formula; system; functional; remark; result
ligand dissociation (Al(CH₃CH(CH₂)CH₃)3Br* → Al(CH₃CH(CH₂)CH₃)2Br* + CH₃CH(CH₂)CH₃*) on the Al termination of Al₃Ti(110); -; optB88-vdW//rev-vdW-DF2; this method puts whole depositions too far uphill; ΔE of reaction with adsorbates at infinite separation -0.13 eV
zincblende Ge₀.₅Si₀.₅; Zr_Ge, ordered cell, q = 0, Zr relaxed off-site; r2SCAN; -; "Zr self-force constant along the softest principal axis 5.7 eV/Å²; on-site IFC of Zr (intermediate axis) 16.1 eV/Å²; on-site force constant of Zr along the stiffest direction 16.1 eV/Å²"
rutile TiO₂; Ir_Ti; r2SCAN; the spin is unsure; μ_Ir in the PAW sphere at defect charge state q = 0 0.62 μB
amorphous InGaZnO4 of low density (5.24 g/cm³); "In atom (bonded to 5 O; to 6 O without the defect; 2.65 Å from the defect) at an O vacancy (charge +2; the missing O was bonded to 3 In and 1 Zn; nearest metals In at 2.4 Å, In at 2.6 Å, Zn at 2.8 Å, In at 3.2 Å and Zn at 3.3 Å)"; r2SCAN; "such values missed their lab check, which had only other elements; a learned potential made the glass; includes a lasting rearrangement of the glass"; "¹¹⁵In NMR quadrupolar coupling parameter C_Q 329 MHz; quadrupolar asymmetry parameter ηQ 0.58"